Simulation summary

Within ωB97M-V//ωB97X-D3(BJ), gaseous HfCpBr⁻ (doublet, anion of: bromo(cyclopentadienyl)hafnium) is found to have an electronic energy of the quartet relative to the doublet of 0.48 eV.
Within ωB97M-V//ωB97X-D3(BJ), gaseous RuH2(CO)⁺ (doublet, rearranged, cation of: carbonyldihydridoruthenium) (remark: a ground state's spin is unsure) is found to have an electronic energy of the quartet relative to the doublet of 0.07 eV.